Simulation summary

[r2SCAN] trigonal SrIrO6I in P312, no. 149: volume per atom = 14.3 A^3/atom
[rev-vdW-DF2] TeS2 in C2, at 2 GPa: calculated VBM–CBM gap = 0.65 eV
[r2SCAN+rVV10] tetragonal Pb4SeTe3 in P4/mmm, no. 123, +1.5% biaxial strain in the (110) plane: ΔE vs. the undeformed cell = 5.658 meV per atom, mean in-plane stress (negative in compression) = 1.809 GPa
[r2SCAN] ScAlGa in Cmcm: density of electronic states g(E) within roughly 0.2 eV on either side of the Fermi level = 0.484 states/eV per atom, ħω_p (directional average) = 4.309 eV, mean ρ0 × λ over crystal directions = 14.38 10⁻¹⁶ Ω m²
[MACE-MPA-0 (machine-learned potential)] tetragonal Zr4GeSi in I422, no. 97, -3% biaxial strain in the (100) plane: volume per atom = 19.0 A^3/atom
[PBEsol] InAlP2 in Pmm2: volume per atom = 22.8 A^3/atom
[PET-MAD-S 1.6 (machine-learned potential)] BaSeI in Immm, on the lattice of BaTeI: minimum optical phonon frequency ω_min at the Γ point (imaginary modes negative) = 40.78 cm⁻¹
[SevenNet-0+D3(BJ) (machine-learned potential)] tetragonal Ag4Au2TaNbS8 in P-4m2, no. 115, -1% biaxial strain in the (001) plane: volume per atom = 25.6 A^3/atom
[LDA] rhombohedral SiP in R3m, no. 160 (remark: doubtful: it includes the strain energy of another functional's geometry): energy relative to the R-3m phase = -1.77 meV per atom
[PET-MAD-S 1.6 (machine-learned potential)] tetragonal RaAgSF in P4/nmm, no. 129: G_Hill = 18.01 GPa, aggregate Young's modulus Y (VRH) = 48.16 GPa, C11 = 86.31 GPa, C12 = 27.26 GPa, C13 = 39.62 GPa, C33 = 60.73 GPa
[PBEsol] tetragonal Y2ZrO3 in I4/mmm, no. 139: minimum optical phonon frequency ω_min at the Γ point (imaginary modes negative) = 121.7 cm⁻¹
[LDA] orthorhombic PbBeSnTe3 in Imm2, no. 44 (remark: doubtful: it includes the strain energy of another functional's geometry): formation energy from the elements = -0.10 eV per atom
[MACE-MPA-0 (machine-learned potential)] half-Heusler NbIrSn: bulk elastic modulus = 162 GPa
[r2SCAN] rhombohedral Ga4P3As in R-3m, no. 166: minimum optical phonon frequency ω_min at the Γ point (imaginary modes negative) = -38.87 cm⁻¹
[PBEsol] cubic LiNbPtZn in F-43m, no. 216: electron effective mass m* = 0.21 m₀
[PBEsol] Nb2WMoC4 in P3m1: minimum optical phonon frequency ω_min at the Γ point (imaginary modes negative) = 107.9 cm⁻¹, phonon-induced electrical resistivity parallel to the basal plane at 300 K = 20.55 μΩ·cm, ρph(300 K) along c = 93.94 μΩ·cm, λe-ph = 0.507, electron mean free path λ (300 K) = 5.209 nm